Simulation summary

Compound & Case & Functional & Remark & Removal energy (at the easiest site found, with any ligands taken from the surface) [eV] \\
\hline
Br/CoSi$_{2}$(111) (Si-Co-Si trilayer termination) at 16.4 Br nm⁻², from the clean surface & removal of one surface atom as SiBr4(g), periodic surface cell, 1.10 nm² in area & r²SCAN+rVV10 & not checked against measurements; a rebuilt layer, which a real surface needn't reach; an upper bound; r2SCAN+rVV10's magnetism here may be an artefact & 0.88 \\
initially bare GaAs(110), after adsorbing 11.8 Br per nm² & removal of one surface atom as AsBr3(g), 1.35 nm² cell & rev-vdW-DF2//r²SCAN+rVV10 & not checked against measurements; a rebuilt layer, which a real surface needn't reach; an upper bound & 1.52 \\
Ge(110)-H surface (one H on each top Ge atom) at an adsorbed HCl coverage of 0.7 per nm² & removal of one surface atom as GeCl(g), periodic surface cell, 1.36 nm² in area & rev-vdW-DF2//r²SCAN+rVV10 & not checked against measurements; a rebuilt layer, which a real surface needn't reach; an upper bound & 3.90 \\
initially bare anatase TiO2(001), after adsorbing 10.9 HBr per nm² & removal of one surface atom as H2O(g), 1.28 nm² cell & r²SCAN+rVV10 & not checked against measurements; a lower structure may exist; a rebuilt layer, which a real surface needn't reach; an upper bound; the starting surface has a lower form & 0.87 \\
HF/β-Si$_{3}$N$_{4}$(0001) (reconstructed, initially bare, HF coverage 4.7 nm⁻²) & removal of one surface atom as SiF4(g), periodic surface cell, 1.50 nm² in area & rev-vdW-DF2//r²SCAN+rVV10 & not checked against measurements; a rebuilt layer, which a real surface needn't reach; an upper bound & 8.65 \\
reconstructed hydroxylated tetragonal SrTiO$_{3}$(001), SrO-terminated, with OH bridging two Sr and lattice OH, after replacing 5.0 OH per nm² by Cl & removal of one surface atom as SrCl2(g), periodic surface cell, 1.21 nm² in area & r²SCAN+rVV10 & not checked against measurements; a rebuilt layer, which a real surface needn't reach; an upper bound & 3.95 \\
fluorinated α-Al2O3(0001), with 15.3 bridging F per nm², after adsorbing 2.9 HF per nm² & removal of one surface atom as H2O(g), 1.37 nm² cell & HSE06//r²SCAN+rVV10 & not checked against measurements; a rebuilt layer, which a real surface needn't reach; an upper bound & 0.92 \\
initially bare 4H-SiC(11-20), after adsorbing 0.9 O per nm² & removal of one surface atom as Si(g), 1.07 nm² cell & r²SCAN+rVV10 & not checked against measurements; a rebuilt layer, which a real surface needn't reach; an upper bound; this coverage is unstable against its neighbours, or a lower structure was missed & 7.66 \\
HBr/β-Ga$_{2}$O$_{3}$(010) (reconstructed, initially bare, HBr coverage 7.3 nm⁻²) & removal of one surface atom as GaBr3(g), periodic surface cell, 1.37 nm² in area & HSE06//r²SCAN+rVV10 & not checked against measurements; a rebuilt layer, which a real surface needn't reach; an upper bound & 0.70 \\
GaN(0001), with NH2 on three in four of the top Ga atoms and NH3 on the rest, after adsorbing 3.8 HF per nm² & removal of one surface atom as NH3(g), 1.05 nm² cell & r²SCAN+rVV10 & not checked against measurements; an upper bound; the polar slab has an unscreened field & 0.29 \\
surface obtained by adsorbing 6.8 HCl per nm² on the bare (111) face of bixbyite-structured In$_{2}$O$_{3}$ & removal of one surface atom as H2O(g), periodic surface cell, 1.78 nm² in area & HSE06//r²SCAN+rVV10 & not checked against measurements; a rebuilt layer, which a real surface needn't reach; an upper bound & 1.22 \\
initially clean ZrN(100) after adsorption of 14.3 O atoms per nm² & removal of one surface atom as ZrO2(g), periodic surface cell, 0.84 nm² in area & r²SCAN+rVV10 & not checked against measurements; a rebuilt layer, which a real surface needn't reach; an upper bound; the slab may be too thin & 9.02 \\